| compound | case | theory | remark | result |
|---|---|---|---|---|
| perovskite (SrTiO3)_4 containing 1 substitutional Zr at Ti positions | (110) film at +2% biaxial strain, space group P1, pseudocubic axes a ≤ b | LDA | not checked against measurements; for one orientation of the dopants; omits the quantum motion that keeps real SrTiO3 non-polar; includes local shifts around the defects | average polar displacement of Ti along a 0.039 Å; mean polar displacement Δ_Ti along b 0.053 Å; mean Ti polar displacement along the c axis 0.099 Å |
| Ruddlesden-Popper Sr2TiO4 supercell (4 f.u.) containing 2 K on the Sr sublattice and 2 Ta on the Ti sublattice | lowest arrangement found, stress-free, space group P4mm, the ideal Ruddlesden-Popper cell's axes a ≤ b | LDA | not checked against measurements; functionals disagree on whether it's polar; its symmetry isn't settled; includes local shifts around the defects | average polar displacement of Ti along a 0.000 Å; mean polar displacement Δ_Ti along b 0.000 Å; mean Ti polar displacement along the c axis 0.028 Å |
| rutile-type TiO2–ZrO2 superlattice with (110) interfaces | 3 and 1 cation planes in turn, stress-free, space group Pm, the ideal rutile cell's axes a ≤ b | PBEsol | not checked against measurements; the rutile cell can't hold a distortion that may lower it; functionals give different space groups; undoped rutile TiO2 comes out much too soft | average polar displacement of Ti along a 0.038 Å; mean polar displacement Δ_Ti along b 0.038 Å; mean Ti polar displacement along the c axis 0.023 Å |
| La-doped rutile TiO2 with 2 La replacing Ti and 1 O vacancy per 16 formula units | lowest arrangement found, stress-free, space group P1, the ideal rutile cell's axes a ≤ b | LDA | not checked against measurements; the rutile cell is partly reconstructed; the rutile cell can't hold a distortion that may lower it; undoped rutile TiO2 comes out much too soft; includes local shifts around the defects | average polar displacement of Ti along a 0.050 Å; mean polar displacement Δ_Ti along b 0.049 Å; mean Ti polar displacement along the c axis 0.040 Å |
| rutile TiO2 with 1 Al for Ti and 1 interstitial H in 8 formula units | lowest arrangement found, (001) film at +2% biaxial strain, space group P1, the ideal rutile cell's axes a ≤ b | r2SCAN+rVV10 | not checked against measurements; undoped rutile TiO2 comes out much too soft; includes local shifts around the defects | average polar displacement of Ti along a 0.064 Å; mean polar displacement Δ_Ti along b 0.010 Å; mean Ti polar displacement along the c axis 0.046 Å; polarization estimated from nominal ionic charges 13.6 μC cm⁻² |
| CaTiO3 (perovskite) | (001) film at +3% biaxial strain, space group Pmn21, pseudocubic axes a ≤ b | PBEsol | not checked against measurements | average polar displacement of Ti along a 0.129 Å; mean polar displacement Δ_Ti along b 0.129 Å; mean Ti polar displacement along the c axis 0.000 Å |
| Y-doped rutile TiO2 with 2 Y replacing Ti and 1 O vacancy per 12 formula units | lowest arrangement found, stress-free, space group P1, the ideal rutile cell's axes a ≤ b | LDA | not checked against measurements; the rutile cell can't hold a distortion that may lower it; functionals disagree on whether it's polar; undoped rutile TiO2 comes out much too soft; includes local shifts around the defects | average polar displacement of Ti along a 0.035 Å; mean polar displacement Δ_Ti along b 0.046 Å; mean Ti polar displacement along the c axis 0.005 Å |
| rutile-type TiO2 | (101) film strained 25% of the way to the lattice of WO2, space group P1, the ideal rutile cell's axes | PBEsol | not checked against measurements; its symmetry isn't settled; undoped rutile TiO2 comes out much too soft | average polar displacement of Ti along a 0.000 Å; mean polar displacement Δ_Ti along b 0.000 Å; mean Ti polar displacement along the c axis 0.001 Å; polarization estimated from nominal ionic charges 0.1 μC cm⁻² |
| rutile TiO2 with 2 Ti replaced by Ga and 1 by Mo in a supercell of 8 formula units | lowest arrangement found, stress-free, space group Imm2, the ideal rutile cell's axes a ≤ b | r2SCAN+rVV10 | not checked against measurements; undoped rutile TiO2 comes out much too soft; includes local shifts around the defects | average polar displacement of Ti along a 0.033 Å; mean polar displacement Δ_Ti along b 0.033 Å; mean Ti polar displacement along the c axis 0.000 Å |
| rutile TiO2 with 1 Sc for Ti and 1 V for Ti in 8 formula units | lowest arrangement found, stress-free, space group P1, the ideal rutile cell's axes a ≤ b | PBEsol | not checked against measurements; undoped rutile TiO2 comes out much too soft; includes local shifts around the defects | average polar displacement of Ti along a 0.007 Å; mean polar displacement Δ_Ti along b 0.035 Å; mean Ti polar displacement along the c axis 0.015 Å |
| Bi-doped rutile TiO2 with 2 Bi replacing Ti and 1 O vacancy per 8 formula units | lowest arrangement found, stress-free, space group Cm, the ideal rutile cell's axes a ≤ b | LDA | not checked against measurements; undoped rutile TiO2 comes out much too soft; includes local shifts around the defects | average polar displacement of Ti along a 0.104 Å; mean polar displacement Δ_Ti along b 0.104 Å; mean Ti polar displacement along the c axis 0.097 Å |
| rutile-type TiO2–SiO2 superlattice with (001) interfaces | 3 and 3 cation planes in turn, stress-free, space group Amm2, the ideal rutile cell's axes a ≤ b | PBEsol | not checked against measurements; undoped rutile TiO2 comes out much too soft | average polar displacement of Ti along a 0.115 Å; mean polar displacement Δ_Ti along b 0.115 Å; mean Ti polar displacement along the c axis 0.000 Å |